Simulation summary

formula	space group	system	theory	remark	E_a = E_f + E_m for diffusion by the Si interstitial mechanism at 300 °C, effective value [eV]
Mo3Si (trimolybdenum silicide)	Pm-3n	Si-rich by 0.2 at.%	RPBE + dilute-defect thermodynamics	the same calculation in r2SCAN missed its lab check on diffusion in compounds; a lower path may exist; the path's top is no true saddle, so the barrier is a little low	5.14